formula & symmetry & theory & volume [Å³ per atom] \\
\hline
tetragonal PbAl4 & I4/m & DFT (PBEsol) & 19.7 \\